First-principles data

Crystal & Space group & Functional & Result \\
\hline
TiCuSn4 & P4/mcc & r2SCAN meta-GGA & electric field gradient (EFG) Vzz at titanium nuclei -1.78 ×10²¹ V/m²; asymmetry parameter of the electric field gradient at Ti 0.00; absolute value of the nuclear quadrupole coupling constant of titanium 10.7 MHz; highest-frequency Ti NQR line 2.28 MHz; electric field gradient (EFG) Vzz at copper nuclei -0.92 ×10²¹ V/m²; asymmetry parameter of the electric field gradient at Cu 0.00 \\
NiPdCuAl & I-4m2 & r2SCAN meta-GGA & electric field gradient (EFG) Vzz at nickel nuclei 3.20 ×10²¹ V/m²; asymmetry parameter of the electric field gradient at Ni 0.00; absolute value of the nuclear quadrupole coupling constant of nickel 12.5 MHz; highest-frequency Ni NQR line 6.26 MHz; electric field gradient (EFG) Vzz at palladium nuclei 5.25 ×10²¹ V/m²; asymmetry parameter of the electric field gradient at Pd 0.00 \\
Pd5Pt4Ga4 & I4/m & r2SCAN meta-GGA & electric field gradient (EFG) Vzz at gallium nuclei 5.66 ×10²¹ V/m²; asymmetry parameter of the electric field gradient at Ga 0.31; absolute value of the nuclear quadrupole coupling constant of gallium 23.4 MHz; highest-frequency Ga NQR line 11.9 MHz \\
BaIrAs & P213 & r2SCAN+rVV10 & electric field gradient (EFG) Vzz at barium nuclei -4.72 ×10²¹ V/m²; asymmetry parameter of the electric field gradient at Ba 0.00; absolute value of the nuclear quadrupole coupling constant of barium 26.9 MHz; highest-frequency Ba NQR line 13.5 MHz; electric field gradient (EFG) Vzz at arsenic nuclei 7.07 ×10²¹ V/m²; asymmetry parameter of the electric field gradient at As 0.00 \\